Calculated properties

LaNiGa (P63/mmc, hexagonal), neutral missing gallium atom, 24-atom cell, from the pure elements; HSE06 (remark: doubtful: it includes the strain energy of another functional's geometry); formation enthalpy 1.59 eV
TaNb2P3 (Cm, monoclinic), neutral hydrogen interstitial defect, 48-atom cell, from the pure elements; r²SCAN; formation enthalpy -0.15 eV
WTi2SiC4 (Pm, monoclinic), neutral silicon self-interstitial, 32-atom cell, from the pure elements; PET-OMAD-S (machine-learned potential); formation enthalpy 0.42 eV
VTa3NbC5 (R3m, rhombohedral), neutral vanadium-on-niobium antisite defect, 40-atom cell, from the pure elements; r2SCAN+D3(BJ)-ATM+SOC (remark: doubtful: it includes the strain energy of another functional's geometry); formation enthalpy 0.47 eV
Ge6SSe3Te2 (P3m1, trigonal), neutral missing germanium atom (site 6 of 6), 36-atom cell, from the pure elements; PBEsol; formation enthalpy 0.59 eV
MnAu7In2Sb2 (I4/mmm, tetragonal), neutral missing indium atom, 24-atom cell, from the pure elements; PET-OMat-S (machine-learned potential) (remark: not the ground state); formation enthalpy 1.19 eV
CaCr2B6 (Immm), neutral B vacancy (site 1 of 2), 27-atom cell, from the pure elements; r2SCAN+rVV10; formation enthalpy 1.77 eV
In5Ga3Te8 (I4/mmm), neutral Te-on-Ga antisite (site 1 of 2), 32-atom cell, from the pure elements; MS-B86bl (remark: doubtful: it includes the strain energy of another functional's geometry); formation enthalpy 0.38 eV
Ca3Mg3In8 (C2/m, monoclinic), neutral missing magnesium atom (next to 4 In and 4 Mg), 28-atom cell, from the pure elements; PBEsol; formation enthalpy 0.68 eV
CaMg2S3 (Immm), neutral Mg vacancy, 30-atom cell, from the pure elements; LDA (remark: doubtful: it includes the strain energy of another functional's geometry); formation enthalpy 5.72 eV
HfZrCGe (P-6m2, hexagonal), neutral missing germanium atom (next to 6 Zr), 32-atom cell, from the pure elements; PET-MAD-S 1.6 (machine-learned potential); formation enthalpy 1.53 eV
Ba3NbCr2O9 (P-3m1), neutral Nb-on-Cr antisite, 30-atom cell, from the pure elements; r²SCAN; formation enthalpy -4.27 eV